GaSb: GaSb with 2 Si added, and 1 Ga and 2 Sb removed, in charge state −2, structure 3c06ac
functional: DFT (r2SCAN)
energy relative to the starting structure: -0.40 eV